{"formula": "zinc oxide", "case": "complex formed by a substitutional Ag impurity at the Zn site and a substitutional N impurity at the O site, charge +1, spin 1/2, about Cs symmetry, nucleus: O with 4 Zn at 1.93 to 2.03 Å, 4.8 Å from the atom with the most spin", "xc": "hybrid DFT (HSE06)", "remark": "this charge is never the stable one; the ground state is unsure", "integrated p spin density inside the atomic PAW sphere [electrons]": -0.023}